Calculated properties

Q: What does LDA give for 24R-carborundum (1.5 GPa)?
A: The volumetric change is -0.646 %.

Q: What does LDA give for TaSbO<sub>5</sub> (Pm, no. 6)?
A: The average electron effective mass is 0.49 m_0.